Computed values

When the nearest metal to an H on metal at interstitial H (charge -1) in amorphous gallium zinc oxide with an atomic Ga:Zn ratio of 5:1 is calculated with HSE06 ΔSCF on r2SCAN geometries (remark: not checked against measurements; a learned potential made the glass; some sites include a lasting rearrangement of the glass; most sites probably have a lower form), the site-to-site variation (1σ) in the Ga 2p core-level shift across the 7 sites where the atom in question is Ga is 0.28 eV.
We ran r²SCAN on In_Cu at the (111) CTB in Cu [Fm-3m, No. 225] and found that its Bader charge on In at the site closest to the fault plane is 0.42 e, its nearest-neighbour distance of In at the site closest to the fault plane is 2.603 Å, its Q_Bader(In), far from the fault is 0.42 e, its shortest bond length of In in the bulk-like region away from the fault is 2.602 Å and its relaxation volume far from the fault is 9.8 Å3.
When the activated complex of the bimolecular gas-phase abstraction in which SiH2Cl2 and CF3 react to form SiHCl2 and CHF3 (doublet path) is calculated with ωB97X-D3(BJ), the imaginary frequency magnitude is 1128 cm-1, the Hirshfeld charge of the first reactant fragment is 0.02 e and the fragment spin population of reactant 1 is 0.37.
We ran HSE06 on r2SCAN geometries on a Ga atom (bonded to 4 O; 2.54 Å from the defect) at interstitial H (charge +1; as a hydroxyl; nearest metals Zn at 2.2 Å, Ga at 2.5 Å, In at 2.7 Å, In at 2.7 Å and In at 2.7 Å) in a-In–Ga–Zn–O with cation ratio In:Ga:Zn = 5:1:3 (remark: such values missed their lab check; a learned potential made the glass; the structure isn't a minimum in HSE06) and found that its gallium-71 quadrupolar coupling C_Q is 23.4 MHz.
When Sn_i in amorphous W4N (relaxed from the largest voids, mean over sites) is calculated with PBEsol on r2SCAN geometries (remark: not checked against measurements; a learned potential made the glass), the formation energy with μ_Sn = E(bulk Sn) is 1.92 eV.
We ran B2GP-PLYP-D3(BJ)//ωB97X-D3(BJ) on the gas-phase dissociative electron attachment e⁻ + SiMe3(dmp) → SiMe2(dmp)⁻ + CH3 (dmp: 3-dimethylaminopropyl) (remark: not checked against measurements) and found that its reaction threshold energy from thermochemistry at 0 K is 2.98 eV.
We ran r2SCAN+rVV10 on one H2O molecule in amorphous SiO2 with one OH group per six Si atoms (Si36O75H6 model) (remark: not checked against measurements; the glass is a bond-switching model; in some cells a lower path may be missing) and found that its permeation energy barrier ΔE_perm (top of the easiest pathway through the glass, with the free gas as zero), median value for 5 cells is 0.10 eV, its permeation activation energy EP including zero-point energy (highest point of the easiest path across the glass, gas-phase reference, 5-cell median) is 0.21 eV, its median diffusion barrier over 5 cells (highest point on the lowest-barrier path through the glass, relative to the lowest-energy site) is 0.87 eV and its migration energy Em including zero-point energy (highest point of the easiest path across the glass, relative to the most stable site, 5-cell median) is 0.85 eV.
When *Ir(CH2CHCH2)(CO)3 → *Ir(CH2CCH2)(CO)3 + *H over Ir(111) is calculated with harmonic transition-state theory on optB88-vdW//rev-vdW-DF2 (remark: the same calculation in rev-vdW-DF2 missed its lab check on barriers; a bond is so stretched that an adsorbate may be little more than its pieces; a ligand is bound by another atom than usual; the barrier may be far too high, as the path may not begin at the reactant's lowest pose; it probably has a faster way to split), the lg(k_fwd/s⁻¹) at 200 °C is 9.4, the lg(k_fwd/s⁻¹) at 300 °C is 10.1 and the lg(k_fwd/s⁻¹) at 400 °C is 10.7.
When oxygen vacancy in 3:2:1 amorphous In-Ga-Zn oxide (In:Ga:Zn cation ratio) (mean over 3 sites with 2 In + 2 Ga around the O site, Fermi level at the conduction band minimum, against ½O2) is calculated with HSE (remark: a learned potential made the glass; not checked against measurements; some of its traps are shallow in r2SCAN, and may ionise in a larger cell), the formation energy in charge state 0 is 3.49 eV.
We ran BEEF-vdW on rev-vdW-DF2 geometries on an ordered monolayer of the thiol C10H5F17S (R-SH → RS* + ½ H2, R = 1H,1H,2H,2H-perfluorodecyl) on bare Au(111) (2.75 molecules per nm², 1 per cell) (remark: this kind of calculation missed its lab check; without the metal adatoms that real thiolates bind; such changes were mostly too negative; without the herringbone reconstruction) and found that its ΔWF upon coating is -0.07 eV.
We ran r2SCAN ΔSCF on r2SCAN+rVV10 geometries on a C atom (in C4H10Al; bonded to 3 H and C; one of 2 alike) of the adsorbed product of the step N-H* + AlEt3 → N-AlEt2* + C2H6 on β-Si3N4 (0001) facet functionalized with NH2 at 6.0/nm² and NH at 6.0/nm² (coverage 0.67 per nm²) (remark: its lab check passed, but had no case like this; the product may have lower forms) and found that its C 1s core-level binding energy (CLBE, from the surface's pre-adsorption vacuum level, aligned to one measured peak) is 288.58 eV.
When an ordered monolayer of the alcohol C18H38O (R-OH → RO* + H*, R = octadecyl, H* on a surface anion) on bare monoclinic ZrO2(-111) is calculated with optB88-vdW on rev-vdW-DF2 geometries (remark: this kind of calculation missed its lab check; at one density or more, protons moved, so the layer isn't quite the equation's product), the surface coverage giving the lowest energy per molecule, out of 2.25 and 4.51 is 2.25 molecules/nm².
We ran r2SCAN with HSE06 band edges on Sb_Y in Al5Y3O12 garnet (remark: a charge may not be stable) and found that its zero-phonon line for electron capture in charge state +1 is 3.82 eV, its reorganization energy for electron capture by the q = +1 defect is 1.10 eV, its ⟨ħω⟩ (e⁻ capture, initial q = +1) is 72 meV, its Huang–Rhys factor (lower bound) for electron capture in the +1 charge state is 15.2, its classical barrier height Eb for radiationless electron capture at defect charge +1 is 1.70 eV and its spectral width of the emission at room temperature (e⁻ capture, initial q = +1) is 0.70 eV.
When a Ga atom (bonded to 4 O; 3.89 Å from the defect) at an O vacancy holding one H (charge +1; as H on metal; the missing O was bonded to 3 Ga; nearest metals Ga at 1.9 Å, Ga at 2.2 Å, Ga at 2.3 Å, Ga at 3.3 Å and Ga at 3.7 Å) in non-crystalline Ga2O3 is calculated with LAK on r2SCAN geometries (remark: such values missed their lab check; a learned potential made the glass), the gallium-71 quadrupolar coupling C_Q is 25.2 MHz.
We ran LAK on r2SCAN geometries on an O atom (bonded to 1 In and 2 Ga; to 1 In, 2 Ga and 1 Zn without the defect; 2.48 Å from the defect) at an O vacancy (charge 0; the missing O was bonded to 2 In and 1 Ga; nearest metals In at 2.2 Å, In at 2.3 Å, Ga at 2.9 Å, In at 3.0 Å and Zn at 3.4 Å) in amorphous In-Ga-Zn oxide (In:Ga:Zn = 2:3:1) (remark: such values missed their lab check; a learned potential made the glass; it may ionize in a larger cell) and found that its oxygen-17 quadrupolar coupling C_Q is 3.09 MHz.
When the Cl–As pair (neutral atoms, isolated) (lowest electronic state found, relative to the separate atoms) is calculated with scalar-relativistic Hartree-Fock (remark: not checked against measurements), the V(r = 0.5 Å) is 1113.0 eV, the V(r = 0.6 Å) is 608.2 eV, the V(r = 0.7 Å) is 357.4 eV, the V(r = 0.8 Å) is 225.7 eV, the V(r = 0.9 Å) is 149.1 eV and the V(r = 1 Å) is 99.88 eV.
When gaseous HfCp(NH2)3⁻ (doublet, anion of: triamido(cyclopentadienyl)hafnium) is calculated with ωB97X-D3(BJ) (remark: the ion is at best metastable), the ZPE correction is 4.284 eV.
We ran transition-state theory on r2SCAN+rVV10 on tetrakis(dimethylamido)hafnium adsorbed on a full inhibitor layer of butanal (bound by butanal → C4H7O* + ½ H2; 4.0 per nm²) on bare W(110) (1.48 nm² cell, gas at 10 Pa) (remark: not checked against measurements; with estimated vibrations) and found that its log10(θ) at adsorption-desorption equilibrium for the intact molecule, 250 °C, reactions ignored is -9.2.
When I atom transfer from adsorbed SiIN(CH3)2 to the Si-terminated NbSi2(10-12) surface, leaving SiN(CH3)2* is calculated with harmonic transition-state theory on rev-vdW-DF2 (remark: this method missed its lab check on barriers), the lg(k_fwd/s⁻¹) at 200 °C is 8.4, the lg(k_fwd/s⁻¹) at 300 °C is 9.2, the lg(k_fwd/s⁻¹) at 400 °C is 9.8 and the log10 of the reverse rate coefficient in s⁻¹ per surface site at 300 °C, for unit coverages of the reacting species is 3.4.
When *CH3C(C)CCH3 → *CH3C(C)CCH2 + *H over Ru(0001) is calculated with harmonic transition-state theory on optB88-vdW//rev-vdW-DF2 (remark: the same calculation in rev-vdW-DF2 missed its lab check on barriers), the lg(k_fwd/s⁻¹) at 200 °C is 9.7, the lg(k_fwd/s⁻¹) at 300 °C is 10.2, the lg(k_fwd/s⁻¹) at 400 °C is 10.7 and the log10 of the reverse rate coefficient in s⁻¹ per surface site at 300 °C, for unit coverages of the reacting species is 7.4.
We ran r2SCAN-D4//ωB97X-D3(BJ) on dissociative electron ionisation of an isolated SiOF2 molecule giving neutral SiOF, F⁺ and 2 outgoing electrons (remark: not checked against measurements) and found that its reaction threshold energy from thermochemistry at 0 K is 23.56 eV.
We ran PBEsol on HSE06 geometries on a Vac_N-C_N pair in wurtzite AlN [P63mc, No. 186] (charge -1, spin 1/2, about Cs symmetry, nucleus: N with 4 Al at 1.86 to 1.91 Å, 1.9 Å from the atom with the most spin, mean of 2 alike) and found that its ¹⁴N Fermi contact hyperfine constant is 13.7 MHz, its ¹⁴N anisotropic hyperfine constant b (A∥ = a + 2b) is 1.35 MHz and its atomic spin population (Voronoi partitioning) is 0.034 electrons.
When CH3* → CH2* + H* on the N-terminated ε-TaN(10-11) surface is calculated with RPBE//rev-vdW-DF2, the activation barrier relative to the adsorbed reactant is 0.72 eV.
When the second transition state in the aqueous cleavage of the Ge-H bond of GeH(SiH3)F-H (a cluster model of SiGe) by water (3 further explicit waters, in pure water, associative path; at this point: Ge-H breaks and 4 H transfers) is calculated with ωB97M-V/SMD//B3LYP-D4, the Ge(central)–H(leaving) Wiberg index is 0.43, the IAO charge on the central Ge atom is 0.90 e and the intrinsic atomic orbital (IAO) charge of the departing hydrogen is -0.28 e.